| formula | symmetry | system | theory | remark | result |
|---|---|---|---|---|---|
| Sn<sub>3</sub>CGe<sub>2</sub> | I-4m2 | - | PET-OMAD-S (machine-learned potential) | without LO-TO splitting | highest zone-center phonon frequency 454 cm-1 |
| LiBr | - | 2D sheet | hybrid DFT (HSE06) | - | ionization energy 8.12 eV |
| BiIn | Immm | - | DFT (r2SCAN) | - | density of states within about 0.2 eV of the Fermi level 0.401 states/eV per atom; mean Fermi velocity 12.47 10⁵ m/s |
| AlBN<sub>2</sub> | P3m1 | at 8 GPa | AM05 | without LO-TO splitting | highest zone-center phonon frequency 1048 cm-1 |
| ZnHgSe<sub>2</sub> | P3m1 | - | Stillinger-Weber (force field) | - | shear modulus (Hill average) 22.50 GPa; Young's modulus (Hill average) 59.87 GPa; elastic constant C11 100.4 GPa; elastic constant C12 47.17 GPa; elastic constant C13 38.56 GPa; elastic constant C33 84.45 GPa |
| ZnMnPI | P3m1 | - | PET-OMat-S (machine-learned potential) | not the ground state | lowest optical phonon at the zone centre (negative if imaginary) 32.90 cm⁻¹ |
| Ga<sub>2</sub>InYN<sub>4</sub> | I-4 | - | PBE0@PBE | - | calculated smallest direct gap 3.201 eV |
| GaIn<sub>3</sub>Te<sub>2</sub>Se<sub>2</sub> | P3m1 | +2.4% biaxial strain in the (0001) plane | rev-vdW-DF2 | - | calculated smallest direct gap 0.252 eV |
| GeSnS<sub>2</sub>Se<sub>2</sub> | P3m1 | - | PBE+D3(BJ) | - | volume 22.4 Å³/atom |
| BiAg<sub>3</sub> | Pm-3m | - | DFT (LDA) | - | formation energy 0.09 eV/atom |
| Co<sub>2</sub>NiB | Pnma | +0.75% biaxial strain in the (001) plane | DFT (PBEsol) | - | volume 9.1 Å³/atom |
| Ni3Bi2S2 | C2/m | - | DFT (PBE) | - | formation energy -0.30 eV/atom |